{"compound": "AlN", "system": "P substituting for Al, overall spin moment 0 μB when the defect charge is +2, 1 μB when it is +1", "method": "r²SCAN", "remark": "one charge is never the lowest (negative U); from an extrapolated curve; such values missed their lab check", "relaxation energy in charge state +1, from the equilibrium geometry of charge state +2 [eV]": 1.56, "electron–phonon coupling strength (Huang–Rhys factor) in charge state +1, from the geometry of charge state +2": 25}
{"compound": "cubic diamond (C)", "system": "defect pair of H at an interstitial site and substitutional As, overall spin moment 0 μB when the defect charge is +2, 1 μB when it is +1", "method": "HSE06", "remark": "the pair isn't bound at some charges; such values missed their lab check", "relaxation energy in charge state +2, from the equilibrium geometry of charge state +1 [eV]": 0.50, "relaxation energy in charge state +1, from the equilibrium geometry of charge state +2 [eV]": 2.35}
{"compound": "α-Al2O3", "space_group": "R-3c", "system": "Tc substituting for Al, overall spin moment 1 μB when the defect charge is -1, 0 μB when it is -2", "method": "DD-r2SCAN", "remark": "a lower electronic state was found; such values missed their lab check", "relaxation energy in charge state -1, from the equilibrium geometry of charge state -2 [eV]": 1.33, "electron–phonon coupling strength (Huang–Rhys factor) in charge state -1, from the geometry of charge state -2": 20, "ħω_eff, charge state q = -1, along the -1/-2 configuration coordinate [meV]": 58, "relaxation energy in charge state -2, from the equilibrium geometry of charge state -1 [eV]": 1.25, "electron–phonon coupling strength (Huang–Rhys factor) in charge state -2, from the geometry of charge state -1": 19, "ħω_eff, charge state q = -2, along the -1/-2 configuration coordinate [meV]": 56}
{"compound": "c-BN", "system": "native N interstitial, overall spin moment 2 μB when the defect charge is +1, 1 μB when it is 0", "method": "HSE06", "remark": "such values missed their lab check", "relaxation energy in charge state +1, from the equilibrium geometry of charge state 0 [eV]": 0.66, "electron–phonon coupling strength (Huang–Rhys factor) in charge state +1, from the geometry of charge state 0": 6.1, "ħω_eff, charge state q = +1, along the +1/0 configuration coordinate [meV]": 98, "relaxation energy in charge state 0, from the equilibrium geometry of charge state +1 [eV]": 0.70, "electron–phonon coupling strength (Huang–Rhys factor) in charge state 0, from the geometry of charge state +1": 6.3, "ħω_eff, charge state q = 0, along the +1/0 configuration coordinate [meV]": 104}